We ran AMSET without the carriers' screening of phonons (r2SCAN's bands fitted to HSE06's, with spin-orbit coupling) on Cd4BeSe5 in I-4 and found that its share of polar phonons in the pure crystal's scattering of holes at 600 K is 96 %, its ratio of the best axis's peak power factor with holes at 600 K by AMSET to the worst axis's at that doping is 1.0, its peak power factor with holes at 600 K by AMSET along the best axis is 8.8 μW/(cm K²), its conductivity with 10¹⁹ holes per cm³ at 600 K by AMSET is 15 S/cm and its mobility with 10¹⁹ holes per cm³ at 600 K by AMSET is 10 cm²/(V s).
When Ag2 B1 Ga1 O4 in I-4, #82 is calculated with AMSET without the carriers' screening of phonons (r2SCAN's bands fitted to HSE06's, with spin-orbit coupling), the share of polar phonons in the pure crystal's scattering of holes at 600 K is 88 %, the ratio of the best axis's peak power factor with holes at 600 K by AMSET to the worst axis's at that doping is 1.8, the peak power factor with holes at 600 K by AMSET along the best axis is 3.0 μW/(cm K²), the conductivity with 10¹⁹ holes per cm³ at 600 K by AMSET is 1 S/cm and the mobility with 10¹⁹ holes per cm³ at 600 K by AMSET is 0.0 cm²/(V s).
We ran AMSET without the carriers' screening of phonons (r2SCAN's bands fitted to HSE06's, with spin-orbit coupling) on Bi1 Sb1 Te3 in P2<sub>1</sub>/m, #11 (temperature: 600, bands: hse06, carriers: holes, doping: 19) and found that its share of polar phonons in the pure crystal's scattering of holes at 600 K is 81 %, its rate at which polar phonons scatter holes in the pure crystal at 600 K is 68.5 per ps, its conductivity with 10¹⁹ holes per cm³ at 600 K by AMSET is 247 S/cm and its Seebeck coefficient with 10¹⁹ holes per cm³ at 600 K by AMSET is 150 μV/K.
We ran AMSET without the carriers' screening of phonons (r2SCAN's bands fitted to HSE06's, with spin-orbit coupling) on CuAu3Ga2Al2Te8 in P2 and found that its share of polar phonons in the pure crystal's scattering of holes at 600 K is 89 %, its ratio of the best axis's peak power factor with holes at 600 K by AMSET to the worst axis's at that doping is 6.4, its peak power factor with holes at 600 K by AMSET along the best axis is 30.6 μW/(cm K²), its conductivity with 10¹⁹ holes per cm³ at 600 K by AMSET is 16 S/cm and its mobility with 10¹⁹ holes per cm³ at 600 K by AMSET is 10 cm²/(V s).
When MgZnSb4 in F222 (temperature: 600, bands: hse06, carriers: holes, doping: 19) is calculated with AMSET without the carriers' screening of phonons (r2SCAN's bands fitted to HSE06's, with spin-orbit coupling), the share of polar phonons in the pure crystal's scattering of holes at 600 K is 83 %, the rate at which polar phonons scatter holes in the pure crystal at 600 K is 30.9 per ps, the conductivity with 10¹⁹ holes per cm³ at 600 K by AMSET is 201 S/cm and the Seebeck coefficient with 10¹⁹ holes per cm³ at 600 K by AMSET is 355 μV/K.
We ran AMSET without the carriers' screening of phonons (r2SCAN's bands fitted to HSE06's, with spin-orbit coupling) on Cu2 Ge1 S3 Te1 Zn1 in Cm, #8 and found that its share of polar phonons in the pure crystal's scattering of holes at 600 K is 92 %, its ratio of the best axis's peak power factor with holes at 600 K by AMSET to the worst axis's at that doping is 20.4, its peak power factor with holes at 600 K by AMSET along the best axis is 55.9 μW/(cm K²), its conductivity with 10¹⁹ holes per cm³ at 600 K by AMSET is 32 S/cm and its mobility with 10¹⁹ holes per cm³ at 600 K by AMSET is 20 cm²/(V s).
When delafossite copper indium oxide is calculated with AMSET without the carriers' screening of phonons (r2SCAN's bands fitted to HSE06's, with spin-orbit coupling), the share of polar phonons in the pure crystal's scattering of holes at 600 K is 95 %, the ratio of the best axis's peak power factor with holes at 600 K by AMSET to the worst axis's at that doping is 10.1, the peak power factor with holes at 600 K by AMSET along the best axis is 15.4 μW/(cm K²), the conductivity with 10¹⁹ holes per cm³ at 600 K by AMSET is 3 S/cm and the mobility with 10¹⁹ holes per cm³ at 600 K by AMSET is 2 cm²/(V s).
When ordered Hg<sub>0.25</sub>Cd<sub>0.5</sub>Zn<sub>0.25</sub>Sb in Pc, #7 is calculated with AMSET without the carriers' screening of phonons (r2SCAN's bands fitted to HSE06's, with spin-orbit coupling), the share of polar phonons in the pure crystal's scattering of holes at 600 K is 95 %, the ratio of the best axis's peak power factor with holes at 600 K by AMSET to the worst axis's at that doping is 2.3, the peak power factor with holes at 600 K by AMSET along the best axis is 31.5 μW/(cm K²), the conductivity with 10¹⁹ holes per cm³ at 600 K by AMSET is 176 S/cm and the mobility with 10¹⁹ holes per cm³ at 600 K by AMSET is 109 cm²/(V s).
When Au1 In1 Te4 Zn2 in Pmn2<sub>1</sub>, #31 is calculated with AMSET without the carriers' screening of phonons (r2SCAN's bands fitted to HSE06's, with spin-orbit coupling), the share of polar phonons in the pure crystal's scattering of holes at 600 K is 95 %, the ratio of the best axis's peak power factor with holes at 600 K by AMSET to the worst axis's at that doping is 1.2, the peak power factor with holes at 600 K by AMSET along the best axis is 14.7 μW/(cm K²), the conductivity with 10¹⁹ holes per cm³ at 600 K by AMSET is 47 S/cm and the mobility with 10¹⁹ holes per cm³ at 600 K by AMSET is 29 cm²/(V s).
We ran AMSET without the carriers' screening of phonons (r2SCAN's bands fitted to HSE06's, with spin-orbit coupling) on ZrSn2Se4 in Pbam and found that its share of polar phonons in the pure crystal's scattering of holes at 600 K is 95 %, its ratio of the best axis's peak power factor with holes at 600 K by AMSET to the worst axis's at that doping is 7.7, its peak power factor with holes at 600 K by AMSET along the best axis is 13.5 μW/(cm K²), its conductivity with 10¹⁹ holes per cm³ at 600 K by AMSET is 15 S/cm and its mobility with 10¹⁹ holes per cm³ at 600 K by AMSET is 10 cm²/(V s).
We ran AMSET without the carriers' screening of phonons (r2SCAN's bands fitted to HSE06's, with spin-orbit coupling) on Cu3 Ga1 Hg1 Si1 Te8 Zn2 in P222, #16 and found that its share of polar phonons in the pure crystal's scattering of holes at 600 K is 95 %, its ratio of the best axis's peak power factor with holes at 600 K by AMSET to the worst axis's at that doping is 1.3, its peak power factor with holes at 600 K by AMSET along the best axis is 16.2 μW/(cm K²), its conductivity with 10¹⁹ holes per cm³ at 600 K by AMSET is 67 S/cm and its mobility with 10¹⁹ holes per cm³ at 600 K by AMSET is 42 cm²/(V s).
We ran AMSET without the carriers' screening of phonons (r2SCAN's bands fitted to HSE06's, with spin-orbit coupling) on tin(II) sulfide in Ama2, #40 (temperature: 600, bands: hse06, carriers: holes, doping: 19) and found that its share of polar phonons in the pure crystal's scattering of holes at 600 K is 83 %, its rate at which polar phonons scatter holes in the pure crystal at 600 K is 106.7 per ps and its Seebeck coefficient with 10¹⁹ holes per cm³ at 600 K by AMSET is 280 μV/K.
When ordered SnSe<sub>0.75</sub>S<sub>0.25</sub> in Pm, #6 (temperature: 600, bands: hse06, carriers: holes, doping: 19) is calculated with AMSET without the carriers' screening of phonons (r2SCAN's bands fitted to HSE06's, with spin-orbit coupling), the share of polar phonons in the pure crystal's scattering of holes at 600 K is 88 %, the rate at which polar phonons scatter holes in the pure crystal at 600 K is 103.9 per ps, the conductivity with 10¹⁹ holes per cm³ at 600 K by AMSET is 46 S/cm and the Seebeck coefficient with 10¹⁹ holes per cm³ at 600 K by AMSET is 343 μV/K.
When Cu2 Hg1 Si1 Te4 in I-4, #82 is calculated with AMSET without the carriers' screening of phonons (r2SCAN's bands fitted to HSE06's, with spin-orbit coupling), the share of polar phonons in the pure crystal's scattering of holes at 600 K is 93 %, the ratio of the best axis's peak power factor with holes at 600 K by AMSET to the worst axis's at that doping is 1.1, the peak power factor with holes at 600 K by AMSET along the best axis is 23.2 μW/(cm K²), the conductivity with 10¹⁹ holes per cm³ at 600 K by AMSET is 83 S/cm and the mobility with 10¹⁹ holes per cm³ at 600 K by AMSET is 52 cm²/(V s).
We ran AMSET without the carriers' screening of phonons (r2SCAN's bands fitted to HSE06's, with spin-orbit coupling) on ordered Cd<sub>0.5</sub>Zn<sub>0.5</sub>Se<sub>0.5</sub>S<sub>0.5</sub> in R3m, #160 and found that its share of polar phonons in the pure crystal's scattering of holes at 600 K is 95 %, its ratio of the best axis's peak power factor with holes at 600 K by AMSET to the worst axis's at that doping is 11.9, its peak power factor with holes at 600 K by AMSET along the best axis is 7.4 μW/(cm K²), its conductivity with 10¹⁹ holes per cm³ at 600 K by AMSET is 17 S/cm and its mobility with 10¹⁹ holes per cm³ at 600 K by AMSET is 11 cm²/(V s).
When S1 Sc1 Se1 in P-1, #2 is calculated with AMSET without the carriers' screening of phonons (r2SCAN's bands fitted to HSE06's, with spin-orbit coupling), the share of polar phonons in the pure crystal's scattering of holes at 600 K is 92 %, the ratio of the best axis's peak power factor with holes at 600 K by AMSET to the worst axis's at that doping is 16.4, the peak power factor with holes at 600 K by AMSET along the best axis is 29.0 μW/(cm K²), the conductivity with 10¹⁹ holes per cm³ at 600 K by AMSET is 26 S/cm and the mobility with 10¹⁹ holes per cm³ at 600 K by AMSET is 16 cm²/(V s).